DFT results

HSE06 on r2SCAN geometries predicts that an O atom (neighbours In at 2.09 Å (which has 3 O), In at 2.20 Å (5 O), In at 2.30 Å (6 O); 3.23 Å from the defect) at an O vacancy (charge 0; the missing O was bonded to 3 In and 1 Ga; nearest metals In at 1.5 Å, In at 2.1 Å, In at 2.4 Å, Ga at 2.8 Å and In at 3.7 Å) in non-crystalline InGaZnO4 formed by cooling at 270 kelvin per picosecond (remark: such values missed their lab check; a learned potential made the glass) has a ¹⁷O C_Q of 4.95 MHz and an EFG asymmetry parameter η of 0.83. r2SCAN + Kubo-Greenwood on PBEsol geometries predicts that boron atoms inserted at random interstitial positions in molybdenum (#229) (N_defects/N_sites = 3.0/100, static ions, directional average) (remark: not checked against measurements) has a ρ_0 of 16.8 micro-ohm cm and a residual resistivity per unit defect concentration of 5.6 μΩ cm per % of sites. DFT-r2SCAN gives an O atom (bonded to 2 In and 2 Zn; 2.70 Å from the defect) at interstitial H (charge -1; as H on metal; nearest metals Zn at 1.8 Å, In at 1.9 Å, Zn at 3.0 Å, Zn at 3.1 Å and In at 3.2 Å) in amorphous phase of In-Ga-Zn-O with 4:2:3 cation stoichiometry (remark: not checked against measurements; a learned potential made the glass; usually not the lowest form at this charge; without the cell's charged background, about 0.2 eV higher per unit of positive charge; with the core hole its sign may differ) an O 1s BE shift (initial state only) vs. mean O BE of the defect-free film of -0.11 eV and an initial-state ΔBE(O 1s) vs. the same atom without the defect of -0.27 eV. transition-state theory on ωB97M-V//r2SCAN+rVV10 gives the etch step (*O)3SiF + HF(g) + H2O(g) → (*O)2SiF2 + *OH + H2O(g) (HF breaking the Si-O back bond, with H2O as the proton's relay) on amorphous SiO2 with 4.1 OH per nm² (at a site where one Si atom starts bonded to F at 1.58, O at 1.60, O at 1.61, O at 1.63 Å, 1.45 nm² cell) (remark: r2SCAN+rVV10 missed its lab check on barriers; one patch of a glass that a learned potential made; one site of one small amorphous model; the reference surface relaxed to a lower form; the surface is metastable, as it has a lower form) a common logarithm of the elementary-step rate constant in s⁻¹ at 25 °C, referenced to the adsorbed state of -4.0, a common logarithm of the elementary-step rate constant in s⁻¹ at 250 °C, referenced to the adsorbed state of 2.5 and a common logarithm of the elementary-step rate constant in s⁻¹ at 600 °C, referenced to the adsorbed state of 5.9.